First-principles data

With r²SCAN+rVV10, we obtain for the band of the rock of CH3 bonded to N (the 4th highest in wavenumber of 4 such; 3 modes per cell) at the reacting site after the step Hf-O-H* + SiH(NMe2)3 → Hf-O-SiH(NMe2)2* + HNMe2 (earlier: HfCl4 binds at O-H and loses Cl as HCl, then H2O replaces the grafted group's Cl with OH, releasing HCl (three times)) on hydroxylated α-cristobalite SiO<sub>2</sub>(101) (single silanols, 4.9 OH/nm²) (lateral cell size 1.6 nm²) (remark: such values missed their lab check in r2SCAN+rVV10; the product may have lower forms) a harmonic vibrational frequency of the band's lowest mode of 1091 cm^-1 and a max. harmonic freq. in the band of 1119 cm^-1.
With PBEsol on HSE06 geometries, we obtain for the Y–vacancy complex (Y<sub>Hf</sub>–Vac<sub>O</sub>) in HfZrO<sub>4</sub> [Pc] (polar orthorhombic phase, Hf and Zr in alternate (001) planes, charge 0, spin 1/2, on the O site with 2 Hf and 1 Zr at a mean 2.11 Å, about C1 symmetry, nucleus: O with 2 Hf at 2.02 to 2.21 Å and 1 Zr at 2.15 Å, 4.05 Å from the atom with the most spin) an isotropic hyperfine interaction with the oxygen-17 nucleus of -6.74 MHz, an anisotropic part b of the ¹⁷O hyperfine interaction (A∥ = a<sub>iso</sub> + 2b) of -1.86 MHz, a ¹⁷O quadrupole coupling constant of 1.45 MHz and a local spin population from Voronoi analysis of 0.036 electrons.
With DFT-HSE06, we obtain for near-interface H interstitial in the o-HfO<sub>2</sub>(100)/a-SiO<sub>2</sub> stack (site in a-SiO<sub>2</sub> at 6.4 Å from interface no. 1, bound to 1 O in the +1 state and to 1 Si in the -1 state) (remark: one site in one model; a metastable level; the H stays a proton, with its electrons on the stack's own atoms; this method missed its lab check; includes rebonding) a vertical level for charge 0 → +1 above the VBM of orthorhombic HfO<sub>2</sub> of 1.04 eV, a Franck-Condon shift in the final state of the 0 → +1 charge transition of 3.67 eV and a configuration-coordinate difference ΔQ between the +1 and 0 charge states of 9.0 amu^½ Å.
With binary-encounter-Bethe (BEB) theory on G0W0 levels//ωB97X-D3(BJ), we obtain for gaseous YCl3(PH3) (name: trichloro(phosphine)yttrium) (remark: not checked against measurements) a total electron-impact ionization cross section Q<sub>ion</sub>(100 eV) of 18.6 Å², a total electron-impact ionization cross section Q<sub>ion</sub>(200 eV) of 14.2 Å², a total electron-impact ionization cross section Q<sub>ion</sub>(500 eV) of 8.03 Å² and a total electron-impact ionization cross section Q<sub>ion</sub>(1000 eV) of 4.79 Å².
Calculations on a Cl atom (in C2H6ClSi; bonded to Si, and to Ir of the surface) of reacted SiMe2Cl2 (split into C2H6ClSi (on Ir and O) and Cl (on Ir)) on O-covered Ir(111) (0.25 ML, fcc sites, 2×2) (0.98 nm⁻² coverage) with r²SCAN+rVV10 (remark: other products may be lower) yield a bond length d(Cl-Si) of 2.19 Å, an adsorbate–surface Cl–Ir bond length of 2.48 Å and a height z (z = 0 at the top heavy atom of the adsorbate-free surface) of 1.3 Å.
With RPBE on r²SCAN geometries, we obtain for one impact of a neutral 35 eV Ar atom on clean amorphous Al<sub>2</sub>O<sub>3</sub> surface (incident along the normal, aimed at a point 0.1 Å from the highest Al atom, on a line that passes 0.10 Å from Al 0.5 Å below the top and 1.69 Å from O at the top, slab at 0 K, at the moment of the greatest force on the projectile) (remark: not checked against measurements; one trajectory, not a mean; a learned potential made the glass) an E<sub>pot</sub> relative to the resting slab plus the isolated projectile of 18.37 eV.
With r²SCAN+rVV10//rev-vdW-DF2, we obtain for the reaction Al(CH3CH(CH2)CH3)2* + CuI* → Al(CH3CH(CH2)CH3)2I* + Cu* on Al/Cu-terminated η2-CuAl(001) (axes b < c < a) (remark: this method puts whole depositions too far uphill) a ΔE<sub>r</sub> (each adsorbed species calculated separately) of 0.41 eV.
With DD-r²SCAN, we obtain for the Se–N complex (Se<sub>Si</sub>–N<sub>i</sub>) in c-Si (lowest formation energy configuration for each q) a minimum principal component of the elastic dipole tensor, charge state +1, Fermi level at the valence band maximum (positive for expansion) of 2.8 eV, an elastic dipole tensor, middle principal component, q = +1, E<sub>F</sub> at VBM, positive if the defect expands the lattice of 4.3 eV and an elastic dipole tensor, max. principal value (q = +1, E<sub>F</sub> at VBM, > 0 for expansion) of 20.7 eV.
Calculations on a free-standing (001) film of 6 cation layers cut from tetragonal (P42/nmc) HfO2 (indexed on a 3.6 × 3.6 × 5.2 Å cell, at +3% biaxial strain, bare) with one-shot HSE06 on r²SCAN+rVV10 orbitals and geometries (remark: not checked against measurements; it may have no barrier to the lower form; only metastable) yield a specific surface energy (mean of both faces, relative to the equally strained crystal) of 1.0 J m⁻² and an energy difference ΔE relative to the undeformed monoclinic (P21/c) bulk crystal of 546.4 meV per cation.
With optB86b-vdW on r²SCAN geometries, we obtain for a Cr dopant on a Ti site in RuTi [Pm-3m] (remark: not checked against measurements) a heat of solution of chromium (references: bulk Cr and bulk Ti) of 2.08 eV.
With r²SCAN+rVV10, we obtain for the etch step (*Ge)SiI3 + HF(g) → *GeH + SiI3F(g) (HF breaking the last Si-Ge back bond) on Ge(111), with one H on each top Ge atom (1.25 nm² cell) a Si-F distance at the transition state (a bond that the reaction forms) of 1.87 Å, a Ge-H distance at the transition state (a bond that the reaction forms) of 1.78 Å, a fluorine–hydrogen separation in the transition state for the bond that breaks of 1.25 Å, a silicon–germanium separation in the transition state for the bond that breaks of 2.79 Å and a lower limit of the transition-state imaginary vibrational frequency of 949 cm^-1.
Calculations on the Al–P complex (Al<sub>Si</sub>–P<sub>Si</sub>) in sinoite (Si<sub>2</sub>N<sub>2</sub>O) (lowest formation energy configuration for each q) with DFT-HSE06 (remark: the supercell may bias an open shell's anisotropy; not checked against measurements) yield a change in defect formation energy at -1.5% volumetric strain under hydrostatic deformation, charge state +1, Fermi level at the VBM of -13 meV, a change in defect formation energy at +1.5% volumetric strain under hydrostatic deformation, charge state +1, Fermi level at the VBM of -1 meV, a strain-induced shift in formation energy under -2% in-plane biaxial strain on (001), q = +1, E<sub>F</sub> = E<sub>VBM</sub> of -88 meV, a strain-induced shift in formation energy under +2% in-plane biaxial strain on (001), q = +1, E<sub>F</sub> = E<sub>VBM</sub> of -36 meV, a strain-induced shift in formation energy for charge state q = +1 with E<sub>F</sub> at the valence band maximum, uniaxial stress along [100], ε = -1% of 0 meV and a strain-induced shift in formation energy for charge state q = +1 with E<sub>F</sub> at the valence band maximum, uniaxial stress along [100], ε = +1% of -7 meV.
Calculations on the reaction NiCp2(g) → Ni(s) + 5/3 C6H6(g) with ωB97M-V with measured sublimation enthalpies (remark: this method missed its lab check) yield a ΔH_298K for the reaction of -2.12 eV.
Calculations on a free-standing (010) film of 8 cation layers cut from non-polar orthorhombic (Pbcn) ZrO2 (indexed on a 5.0 × 5.6 × 5.2 Å cell, bare) with one-shot HSE06 on r²SCAN+rVV10 orbitals and geometries (remark: not checked against measurements; the Pbcn crystal isn't quite a minimum; it may have no barrier to the lower form; only metastable; the k-mesh can miss a band edge) yield a mean ionization potential (IP) of the top and bottom surfaces of 5.31 eV, an electron affinity referenced to the mean vacuum level of the two surfaces of 1.21 eV and a calculated band gap (counting any surface states) of 4.1 eV.
With TASK on r²SCAN geometries, we obtain for cubic SrTiO<sub>3</sub> (Pm-3m) with Nb at 12.5% of the Ti positions and a dopant density of 2.1 × 10²¹ /cm³ (neutral dopants on a regular lattice, r2SCAN cell of the dopant-free crystal, SOC off) (remark: not checked against measurements; forms that distort the whole host were lower) an avg. energy of the Nb d level in the CB (vs. VBM) of 5.42 eV, a bottom of the Nb d level in the conduction band, measured from the valence band maximum of 5.17 eV, an upper edge of the Nb d level in the conduction band relative to the VBM of 5.73 eV, a degree of filling of the Nb d-derived band lying in the conduction band of 0.0 % and a fraction of the conduction-band Nb d level localized on Nb of 31 %.
Calculations on an F atom (in ClF, which has no bond to the surface; bonded to Cl) of reacted ClF3 (split into ClF2 (with no bond to the surface) and F (on H)) on AlN(0001) with NH<sub>3</sub> adsorbed on a quarter of the first-layer Al atoms and NH<sub>2</sub> on all the others (1.00 nm⁻² coverage) with r²SCAN ΔSCF on r²SCAN+rVV10 geometries (remark: not checked against measurements; the slab has an unscreened polarization field; other products may be lower; less sure, as electrons probably drifted into a level that the hole pulls down) yield a F 1s chemical shift referenced to gas-phase ClF<sub>3</sub>, mean of 3 F bonded to Cl of -5.10 eV and a screening contribution to the F 1s CLS with respect to F bonded to Cl in ClF<sub>3</sub>(g), averaged over 3 such reference atoms of -1.53 eV.